Computed values

Calculations on interstitial Ag in cubic Sc2O3 [Ia-3] with r2SCAN meta-GGA (remark: the guest may have taken a host atom's site) yield a Bader charge of the Ag atom in charge state -1 of -0.38 e.
Calculations on a substitutional Ag impurity at the Al site (Ag$_\text{Al}$) in ordered AlSb$_{0.5}$As$_{0.5}$ [P-4m2, No. 115] (an ordered alloy) with r2SCAN+rVV10 yield a Bader charge of the Ag atom in charge state -1 of -0.01 e and a Bader charge of the Ag atom in charge state -2 of -0.02 e.